Simulation summary

PdNb2Zr2 (I4/mmm) was studied in r2SCAN, where its formation enthalpy equals -0.31 eV per atom. Within r²SCAN+D3(BJ)-ATM+SOC, In6Zn3Hf2La (C2/m) is found to have a formation enthalpy of -0.28 eV per atom. Within r²SCAN+rVV10+SOC, HfNF (R-3m) is found to have a formation enthalpy of -2.85 eV per atom. Within HSE06, Cd6S5Se (Pmm2) is found to have a formation enthalpy of -0.74 eV per atom. Within mBEEF, NaSnCl3 (R3c) is found to have a formation enthalpy of -1.51 eV per atom. Within PET-MAD-S 1.6 (machine-learned potential), AlSnRbF6 (P1) (remark: doubtful) is found to have a formation enthalpy of -3.23 eV per atom. Cd2Hg2SSe2Te (C2) was studied in PBEsol, where its formation enthalpy equals -0.35 eV per atom. Sn2Zn2Se3Te (Cm) was studied in PBEsol, where its formation enthalpy equals -0.36 eV per atom. Within LDA, Hf3ZrCN3 (Pmmm) is found to have a formation enthalpy of -2.13 eV per atom. AlLuLa2O6 (R-3) was studied in LDA (remark: doubtful: it includes the strain energy of another functional's geometry), where its formation enthalpy equals -3.76 eV per atom. NaKRbP (F-43m) was studied in r2SCAN, where its formation enthalpy equals -0.33 eV per atom. Within rev-vdW-DF2, BiSbOS2 (Ima2) (remark: doubtful: it includes the strain energy of another functional's geometry) is found to have a formation enthalpy of -0.71 eV per atom. CuIrV2 (P4/mmm) was studied in r2SCAN, where its formation enthalpy equals -0.17 eV per atom. Within r2SCAN, CoFeCaP2 (I-4m2) (remark: doubtful: it relaxed to a cell whose proportions differ from the given one's by over 8%) is found to have a formation enthalpy of -0.80 eV per atom. Within PBEsol+D3, Rb2PbZnF6 (Fm-3m) is found to have a formation enthalpy of -2.55 eV per atom. V2Te (I4/mmm) was studied in AM05, where its formation enthalpy equals 0.05 eV per atom.